Calculated properties

We ran r2SCAN on a Zn atom (bonded to 4 O; 3.61 Å from the defect) at an O vacancy (charge +2; the missing O was bonded to 2 Ga and 2 Zn; nearest metals Ga at 1.9 Å, Zn at 2.4 Å, Ga at 2.4 Å, Zn at 2.5 Å and Zn at 3.6 Å) in amorphous 2:1:3 indium-gallium-zinc oxide (remark: such values missed their lab check; a learned potential made the glass; includes a lasting rearrangement of the glass) and found that its ⁶⁷Zn quadrupole coupling constant (C_Q) is 29.1 MHz and its η (EFG) is 0.46.
We ran LAK on r2SCAN geometries on a Zn atom (bonded to 4 O; 1.91 Å from the defect) at an O vacancy with one H 3.6 Å away (charge -1; as H on metal; the missing O was bonded to 4 Zn; the metals nearest to the vacant site are Zn at 1.6 Å, In at 1.6 Å, Zn at 1.9 Å, Zn at 3.3 Å and Zn at 3.5 Å) in amorphous In-Ga-Zn oxide (In:Ga:Zn = 1:3:6) (remark: such values missed their lab check; a learned potential made the glass; metals trap two of the electrons, and in HSE06 such forms are almost never as stable as charge +1; the sign means little, as η is near 1) and found that its ⁶⁷Zn quadrupole coupling constant (C_Q) is -20.6 MHz.